DFT results

[r2SCAN+rVV10] amorphous Si3N4 with 4.3 NH2 and 4.3 NH per nm², SiH3(NSi2H6) adsorbed, 1.16 nm² cell (remark: one patch of a glass that a learned potential made; the slab has a lower form): change in the cell's dipole moment on adsorption (positive if its positive end points outward) = -0.31 e Å, zero-point energy correction to the adsorption energy = 0.05 eV, harmonic entropy change of adsorption, ΔS_ads(250 °C, 1 bar) = -179 J/(mol K)
[r2SCAN+rVV10] methyl-terminated amorphous SiO2 with residual OH (2.8 Si-CH3 and 1.4 OH per nm²), a model of SiOCH, trimethoxy(phenyl)silane adsorbed, A = 1.45 nm² per cell (remark: one patch of a glass that a learned potential made; the slab may have a lower form): change in the cell's dipole moment on adsorption (positive if its positive end points outward) = -0.14 e Å, zero-point energy correction to the adsorption energy = 0.06 eV, harmonic entropy change of adsorption, ΔS_ads(250 °C, 1 bar) = -223 J/(mol K)
[r2SCAN+rVV10] clean (100)-oriented TiN surface, benzaldehyde adsorbed, A = 1.16 nm² per cell: change in the cell's dipole moment on adsorption (positive if its positive end points outward) = -0.38 e Å, ΔΦ_ads = 0.57 eV, zero-point energy correction to the adsorption energy = -0.03 eV, harmonic entropy change of adsorption, ΔS_ads(250 °C, 1 bar) = -211 J/(mol K)
[r2SCAN+rVV10] θ-TaN(0001), with a full layer of NH in the places of the next N, butanethiol adsorbed, 0.89 nm² cell (remark: a structure isn't fully relaxed): change in the cell's dipole moment on adsorption (positive if its positive end points outward) = -0.15 e Å, ΔΦ_ads = 0.31 eV, zero-point energy correction to the adsorption energy = 0.03 eV, harmonic entropy change of adsorption, ΔS_ads(250 °C, 1 bar) = -173 J/(mol K)
[r2SCAN+rVV10] amorphous WO3 with 4.1 OH/nm² (model of the native oxide on W), butanethiol adsorbed, A = 1.46 nm² per cell (remark: one patch of a glass that a learned potential made): change in the cell's dipole moment on adsorption (positive if its positive end points outward) = 0.29 e Å, zero-point energy correction to the adsorption energy = 0.04 eV, harmonic entropy change of adsorption, ΔS_ads(250 °C, 1 bar) = -173 J/(mol K)
[r2SCAN+rVV10] clean Ru(0001), H2O adsorbed on a full inhibitor layer of benzaldehyde (bound by benzaldehyde → C7H5O* + ½ H2; 2.5 per nm²), A = 1.57 nm² per cell (remark: includes a rearrangement of the surface): change in the cell's dipole moment on adsorption (positive if its positive end points outward) = 0.07 e Å, ΔΦ_ads = -0.08 eV, zero-point energy correction to the adsorption energy = 0.13 eV, harmonic entropy change of adsorption, ΔS_ads(250 °C, 1 bar) = -169 J/(mol K)
[r2SCAN+rVV10] amorphous MoO3 surface bearing 4.1 OH groups per square nanometer, a model of the native oxide on Mo metal, bis(acetylacetonato)dioxomolybdenum adsorbed, A = 1.46 nm² per cell (remark: one patch of a glass that a learned potential made): change in the cell's dipole moment on adsorption (positive if its positive end points outward) = 0.84 e Å, zero-point energy correction to the adsorption energy = 0.02 eV, harmonic entropy change of adsorption, ΔS_ads(250 °C, 1 bar) = -216 J/(mol K)
[r2SCAN+rVV10] clean W(110), bis(acetylacetonato)dicarbonylruthenium adsorbed, A = 1.48 nm² per cell (remark: crowded by its periodic images; the adsorbed molecule has a nearly broken bond): change in the cell's dipole moment on adsorption (positive if its positive end points outward) = 1.06 e Å, ΔΦ_ads = -1.29 eV, zero-point energy correction to the adsorption energy = -0.24 eV, harmonic entropy change of adsorption, ΔS_ads(250 °C, 1 bar) = -284 J/(mol K)
[r2SCAN+rVV10] a-Ta2O5 (4.7 OH/nm²), RuO4 adsorbed, A = 1.27 nm² per cell (remark: one patch of a glass that a learned potential made; the slab has a lower form): change in the cell's dipole moment on adsorption (positive if its positive end points outward) = -0.11 e Å, zero-point energy correction to the adsorption energy = 0.02 eV, harmonic entropy change of adsorption, ΔS_ads(250 °C, 1 bar) = -146 J/(mol K)
[r2SCAN+rVV10] clean Mo(110), tris(dimethylamino)(methyl)silane adsorbed, A = 1.12 nm² per cell: change in the cell's dipole moment on adsorption (positive if its positive end points outward) = 1.20 e Å, ΔΦ_ads = -1.97 eV, zero-point energy correction to the adsorption energy = 0.06 eV, harmonic entropy change of adsorption, ΔS_ads(250 °C, 1 bar) = -262 J/(mol K)
[r2SCAN+rVV10] hydroxylated m-ZrO2(-111) slab carrying 4.5 bridging OH per nm², trichloro(cyclopentadienyl)hafnium adsorbed, A = 1.33 nm² per cell (remark: includes a rearrangement of the surface): change in the cell's dipole moment on adsorption (positive if its positive end points outward) = -0.09 e Å, zero-point energy correction to the adsorption energy = 0.03 eV, harmonic entropy change of adsorption, ΔS_ads(250 °C, 1 bar) = -212 J/(mol K)
[r2SCAN+rVV10] clean Co(0001), bis(cyclopentadienyl)cobalt adsorbed, A = 0.84 nm² per cell (remark: crowded by its periodic images; the adsorbed molecule has a nearly broken bond): change in the cell's dipole moment on adsorption (positive if its positive end points outward) = 0.72 e Å, ΔΦ_ads = -1.55 eV, zero-point energy correction to the adsorption energy = -0.12 eV, harmonic entropy change of adsorption, ΔS_ads(250 °C, 1 bar) = -196 J/(mol K)
[r2SCAN+rVV10] clean Cu(100), MoF6 adsorbed, A = 1.01 nm² per cell: change in the cell's dipole moment on adsorption (positive if its positive end points outward) = -0.68 e Å, ΔΦ_ads = 1.16 eV, zero-point energy correction to the adsorption energy = -0.04 eV, harmonic entropy change of adsorption, ΔS_ads(250 °C, 1 bar) = -138 J/(mol K)
[r2SCAN+rVV10] model of the native oxide film on cobalt, wurtzite CoO(0001) with bridging OH at a surface density of 5.7 nm⁻², tetrakis(dimethylamido)molybdenum adsorbed, A = 1.40 nm² per cell (remark: an electron probably moves on adsorption; includes a rearrangement of the surface): change in the cell's dipole moment on adsorption (positive if its positive end points outward) = 0.58 e Å, zero-point energy correction to the adsorption energy = 0.10 eV, harmonic entropy change of adsorption, ΔS_ads(250 °C, 1 bar) = -249 J/(mol K)
[r2SCAN+rVV10] aminated monoclinic HfO2(001) surface with 3.8 NH2 and 3.8 OH groups per nm² (all in bridging sites), (dimethylamino)trimethylsilane adsorbed, A = 1.06 nm² per cell (remark: the slab has a lower form): change in the cell's dipole moment on adsorption (positive if its positive end points outward) = 0.13 e Å, zero-point energy correction to the adsorption energy = 0.03 eV, harmonic entropy change of adsorption, ΔS_ads(250 °C, 1 bar) = -178 J/(mol K)
[r2SCAN+rVV10] bare Pt(111), (1-ethyl-1,4-cyclohexadiene)(ethylbenzene)ruthenium adsorbed, 1.07 nm² cell (remark: crowded by its periodic images; its electronic state is in doubt; the adsorbed molecule has a nearly broken bond): change in the cell's dipole moment on adsorption (positive if its positive end points outward) = 1.13 e Å, ΔΦ_ads = -1.92 eV, zero-point energy correction to the adsorption energy = -0.08 eV, harmonic entropy change of adsorption, ΔS_ads(250 °C, 1 bar) = -240 J/(mol K)